{"compound": "GeGa2O4", "space_group": "Ama2", "system": "+2% biaxial strain in the (010) plane, other dimensions held", "method": "r2SCAN", "remark": "without LO-TO splitting", "highest zone-center phonon frequency [cm⁻¹]": 881}
{"compound": "monoclinic Tl₃In₂Cl₂Br₃", "space_group": "Cm", "system": "(001) biaxial strain, ε = +1.2%", "method": "CHGNet 0.3.0 (machine-learned potential)", "remark": "without LO-TO splitting", "highest zone-center phonon frequency [cm⁻¹]": 110}
{"compound": "PbFCl-type lanthanum fluoroselenide", "method": "PET-MAD-S 1.6 (machine-learned potential)", "remark": "without LO-TO splitting", "highest zone-center phonon frequency [cm⁻¹]": 284}
{"compound": "tetragonal ZnIn₂SiN₄", "space_group": "I4̄2m", "method": "r2SCAN", "remark": "without LO-TO splitting", "highest zone-center phonon frequency [cm⁻¹]": 782}
{"compound": "cubic MgAuCuSn", "space_group": "F4̄3m", "system": "in the unit cell of MgNiCuSn", "method": "HSE03", "remark": "without LO-TO splitting", "highest zone-center phonon frequency [cm⁻¹]": 283}
{"compound": "V2GeN", "space_group": "P63/mmc", "method": "PET-OMat-S (machine-learned potential)", "remark": "without LO-TO splitting", "highest zone-center phonon frequency [cm⁻¹]": 575}
{"compound": "tetragonal Ir₅Al₄Ge", "space_group": "P4/mmm", "system": "-2% [110] uniaxial strain", "method": "MACE-MPA-0 (machine-learned potential)", "remark": "without LO-TO splitting", "highest zone-center phonon frequency [cm⁻¹]": 398}
{"compound": "Cr3Si-type Nb₃Rh", "system": "(111) biaxial strain, ε = -1%", "method": "PBEsol", "remark": "without LO-TO splitting", "highest zone-center phonon frequency [cm⁻¹]": 283}
{"compound": "Ruddlesden-Popper dibarium stannate", "space_group": "I4/mmm", "system": "(001) biaxial strain, ε = +0.8%", "method": "r2SCAN", "remark": "without LO-TO splitting", "highest zone-center phonon frequency [cm⁻¹]": 576}
{"compound": "orthorhombic Ti₄PtZn", "space_group": "Cmmm", "method": "HSE06", "remark": "without LO-TO splitting", "highest zone-center phonon frequency [cm⁻¹]": 322}
{"compound": "NaBiHf2O6", "space_group": "R3", "method": "PBEsol", "remark": "without LO-TO splitting", "highest zone-center phonon frequency [cm⁻¹]": 782}
{"compound": "rhombohedral Rb₃Al₂GaBi₃H₃", "space_group": "R3", "method": "PBEsol", "remark": "without LO-TO splitting", "highest zone-center phonon frequency [cm⁻¹]": 1553}